## ScAl₄N₅ in No. 71, -2.4% equibiaxial strain in (001)
r²SCAN results
me*: 0.51 m_0

## Sr2MgH6 in P-3m1
r²SCAN results
remark: doubtful
me*: 0.42 m_0